DFT results

## Rb3NbSe3Te (Cc)
PBEsol results
mean electron effective mass: 1.00 electron masses

## Xe (P63/mmc), at 8 GPa
rVV10 results
calculated smallest direct gap: 6.431 eV
observed: Xe (solid, Fm-3m) at ambient pressure: band gap 9.33 eV

## Ag12CuIn3 (P4/mmm), -1.2% uniaxial strain along [110]
r2SCAN results
mean transverse strain: 0.389 %

## Zr3VIn2C2 (P3m1)
SevenNet-l3i5 (machine-learned potential) results
shear modulus (Hill average): 46.29 GPa
Young's modulus (Hill average): 122.1 GPa
elastic constant C11: 189.9 GPa
elastic constant C12: 87.51 GPa
elastic constant C13: 71.56 GPa
elastic constant C33: 171.7 GPa